Calculated properties

Q: What does HSE06 give for the Cr–B complex (Cr_i–B_Si) in Si (charge 0, spin 5/2, about C3v symmetry, nucleus: Cr with 1 B at 2.25 Å and 9 Si at 2.47 to 2.79 Å, part of the defect and with the most spin)?
A: The atomic spin population (Voronoi partitioning) is 3.848 electrons, the atomic s spin population ρs (PAW sphere) is 0.032 electrons, the PAW-sphere p spin population of the atom is 0.040 electrons and the d-projected spin magnetization within the atom's PAW sphere is 3.623 electrons.